Calculated properties

InAlAsSb (No. 160) was studied in PBE, where its DOS near E_F (about ±0.4 eV) equals 0.449 states/eV per atom.
Within r²SCAN, the neutral magnesium vacancy (9-fold site) in YAgMg (No. 157) (simulation box of 27 atoms) is found to have a DOS near E_F (about ±0.4 eV) of 0.841 states/eV per atom.
The neutral boron vacancy (next to 2 B, 3 Fe and 4 Ni) in FeNiB2 (No. 31) (simulation box of 32 atoms) was studied in r²SCAN, where its DOS near E_F (about ±0.4 eV) equals 0.505 states/eV per atom, its spin polarisation in the vicinity of the Fermi level equals -20.72 %, its net spin magnetic moment per cell equals 9.442 Bohr magnetons and its largest single-site spin moment (m_max) equals 1.911 Bohr magnetons.
Measurements on Fe (Im-3m) find an ordered moment of 2.2 μB (for Fe, polarized neutron diffraction). bcc iron (No. 229) was studied in PBEsol, where its DOS near E_F (about ±0.4 eV) equals 0.941 states/eV per atom, its spin polarisation in the vicinity of the Fermi level equals 35.56 % and its largest single-site spin moment (m_max) equals 2.101 Bohr magnetons.